Calculated properties

We ran optB88-vdW on SnPtS2Te2 (P2/m) and found that its bulk modulus is 33 GPa.
When HfZr3N4 (Imm2) is calculated with DFT-PBEsol, the bulk modulus is 268 GPa.
We ran DFT-PBE on Pt2Pd4GeSi2 (Amm2) and found that its bulk modulus is 160 GPa.
We ran SevenNet-0 (machine-learned potential) on Sc2In2Al3GaO12 (R3) and found that its bulk modulus is 167 GPa.
We ran MACE-MPA-0 (machine-learned potential) on Ta2NbN3 (Imm2) and found that its bulk modulus is 350 GPa.
When Sn2PbSi2Ge5 (C2) is calculated with GFN1-xTB (tight binding), the bulk modulus is 68 GPa.
We ran SevenNet-0 (machine-learned potential) on Ta4Nb2N3 (C2/m) and found that its bulk modulus is 299 GPa.
We ran PET-MAD-S 1.6 (machine-learned potential) on MoSiC2 (P6_3mc) and found that its bulk modulus is 213 GPa.
We ran MACE-MPA-0 (machine-learned potential) on Ba2Pd4P2SbAs (I4mm) and found that its bulk modulus is 47 GPa.
We ran SevenNet-l3i5 (machine-learned potential) on Cu2InAlO4 (C2/m) and found that its bulk modulus is 148 GPa.
We ran PET-OMat-S (machine-learned potential) on BaMg2Tl (Fm-3m) and found that its bulk modulus is 22 GPa.
When Cs2AgBiI4Br2 (I4/mmm) is calculated with DFT-PBEsol, the bulk modulus is 24 GPa.
We ran MACE-MPA-0 (machine-learned potential) on Hf2Ta3C5 (I4/mmm) and found that its bulk modulus is 339 GPa.
When NiPdSi2 (Pmn2_1) is calculated with PET-OMat-S (machine-learned potential), the bulk modulus is 150 GPa.
We ran MACE-MPA-0 (machine-learned potential) on Mg2SnGeO6 (R3) and found that its bulk modulus is 174 GPa.
We ran DFT-PBEsol on InGaAl2Sb3As (Pm) and found that its bulk modulus is 52 GPa.